When EuSn3 in Pm-3m is calculated with r2SCAN (remark: not the ground state), the spin polarisation near the Fermi level is 21.66 % and the largest local magnetic moment (spin contribution) is 6.783 μ_B. When RbNaVO3 in Cmcm is calculated with r2SCAN, the largest local magnetic moment (spin contribution) is 1.040 μ_B. When ZrTi3O8 in Cm (P = 20 GPa) is calculated with GFN1-xTB (tight binding), the calculated lowest direct bandgap is 1.118 eV. When SnSi3C4 in P-43m (-3.6% uniaxial deformation along [111]) is calculated with GFN1-xTB (tight binding), the total energy per atom referenced to zero strain is 17.54 meV/atom and the uniaxial normal stress (compression negative) is -13.45 GPa.